DFT results

Crystal	Case	Functional	Remark	Franck–Condon (vertical) transition level from charge +1 to +2, above Ev of a-Y₂O₃ [eV]	Lattice relaxation energy following the vertical +1 → +2 transition [eV]	ΔQ (+2/+1) [amu^½ Å]
a-Y₂O₃/a-SiO₂ interface with a nearby oxygen vacancy	1.3 Å from interface 1 in a-SiO₂, coordinated by 2 Si and 1 Y	HSE06	one site in one model; a metastable level; includes a wider rearrangement of the stack; not converged with the cell's size; this method missed its lab check; includes rebonding	0.20	2.63	9.1